Computed values

| compound | symmetry | case | theory | result |
|---|---|---|---|---|
| Ba₂Mg₃Si₄ | P1̄ | Ba-site Zr (Zr_Ba) (14-fold site), sublattice concentration 1/8 | r2SCAN+SOC | DOS near E_F (about ±0.4 eV) 0.327 states/eV per atom |
| Zn₄S₃Te | P4̄m2 | neutral vacancy on the Te sublattice (V_Te), simulation box of 32 atoms | HISS+SOC | calculated width of the largest electronic gap close to E_F 2.089 eV; calculated highest occupied to lowest unoccupied eigenvalue gap 2.089 eV |
| Hg₃ZnS₂Se₂ | Pmm2 | neutral vacancy on the Se sublattice (V_Se), simulation box of 32 atoms | r2SCAN | average outward movement of the atoms coordinating the defect site -0.135 Å; maximum change in position of a host atom 0.827 Å |
| Sc₄AuSeS₂ | P2/m | neutral interstitial N (Nᵢ), simulation box of 32 atoms | r2SCAN | DOS near E_F (about ±0.4 eV) 0.514 states/eV per atom |